First-principles data

| Formula | Symmetry | Case | Theory | Result |
|---|---|---|---|---|
| SrCaTi2O6 | Pmc21, No. 26 | S_{O} center (site 4 of 4), 1 of 24 replaced | r2SCAN | lattice parameter along the a axis 7.677 Å; unit-cell edge length b 5.601 Å; c-axis lattice parameter 5.641 Å; doped-site bond distance d_avg, averaged over the 2 nearest neighbours 2.313 Å; change in average atomic volume 4.381 % |
| BaSnO3 (barium metastannate) | Imma, No. 74 | Na_{Ba} center, 1 of 6 replaced | PBEsol | lattice parameter along the a axis 5.816 Å; unit-cell edge length b 8.218 Å; c-axis lattice parameter 5.819 Å; doped-site bond distance d_avg, averaged over the 12 nearest neighbours 2.941 Å; change in average atomic volume -0.747 % |
| Ti4TaFe5 | P4/mmm, No. 123 | - | PBEsol | lattice parameter along the a axis 2.936 Å; c-axis lattice parameter 14.73 Å; D_calc 8.522 g/cc; average nearest-neighbor distance ⟨d_NN⟩ 2.540 Å; minimum nearest-neighbour distance 2.532 Å |
| Sc9ZrIn2 | P4/mmm, No. 123 | - | r2SCAN | lattice parameter along the a axis 4.520 Å; c-axis lattice parameter 13.85 Å |
| YTi2Ru3 | P4/mmm, No. 123 | - | r2SCAN | lattice parameter along the a axis 3.143 Å; c-axis lattice parameter 9.754 Å; D_calc 8.406 g/cc; average nearest-neighbor distance ⟨d_NN⟩ 2.698 Å; minimum nearest-neighbour distance 2.638 Å |
| Hf2PdSi2 | C2/m | - | r2SCAN | lattice parameter along the a axis 10.19 Å; unit-cell edge length b 3.912 Å; c-axis lattice parameter 9.431 Å |
| V2TaMoS8 | Pmm2 | - | r2SCAN+D3(BJ) | lattice parameter along the a axis 3.217 Å; unit-cell edge length b 12.09 Å; c-axis lattice parameter 5.575 Å |
| MgRh4In3 | I4/mmm, No. 139 | Tl_{In} center (site 1 of 2), x_Tl = 16.7% | r2SCAN | lattice parameter along the a axis 4.502 Å; c-axis lattice parameter 12.75 Å; doped-site bond distance d_avg, averaged over the 8 nearest neighbours 2.777 Å; change in average atomic volume 0.908 % |
| Mo5RuPtAl | Pmm2 | - | r2SCAN | lattice parameter along the a axis 4.919 Å; unit-cell edge length b 4.950 Å; c-axis lattice parameter 4.962 Å |
| tetragonal indium(II) telluride | - | Lu_{In} center (10-fold site), 1 of 16 replaced | r2SCAN | lattice parameter along the a axis 8.359 Å; c-axis lattice parameter 7.321 Å; change in average atomic volume -4.113 % |
| In4NP3 | Pmm2, No. 25 | Si_{N} center, 1 of 4 replaced | r2SCAN | lattice parameter along the a axis 4.054 Å; unit-cell edge length b 8.140 Å; c-axis lattice parameter 5.721 Å; doped-site bond distance d_avg, averaged over the 4 nearest neighbours 2.572 Å; change in average atomic volume 3.399 % |
| ScRhPt2 | P4/mmm, No. 123 | W_{Sc} center, 1 of 8 replaced | r2SCAN | lattice parameter along the a axis 3.914 Å; c-axis lattice parameter 3.995 Å; doped-site bond distance d_avg, averaged over the 12 nearest neighbours 2.736 Å; change in average atomic volume -0.616 % |